Task: estimate the transition-state theory on rev-vdW-DF2//r²SCAN+rVV10 result for the reaction Hf(MeCp)2Me(OMe) → C14H19HfO* + H* (by C-H scission; Hf(MeCp)2Me(OMe) = methoxo(methyl)bis(methylcyclopentadienyl)hafnium) at a full inhibitor layer of trimethoxy(propyl)silane (bound by Si(nPr)(OMe)3 → SiC6H15O3* + ½ H2; 1.9 per nm²), less one molecule per cell, on bare Ru(0001) (1.57 nm² cell, gas at 10 Pa) (remark: not checked against measurements; an unconfirmed saddle; other bonds change too; with estimated vibrations).
Answer: Arrhenius E$_{a}$ of the reaction from the adsorbed state at 250 °C 0.95 eV, log10 of the surface reaction rate constant relative to the adsorbed state, k in s⁻¹, T = 250 °C 3.9, log10(k_−1/s⁻¹) for the reverse step at 250 °C 3.2 and log10 of the reactive uptake coefficient at 250 °C -2.6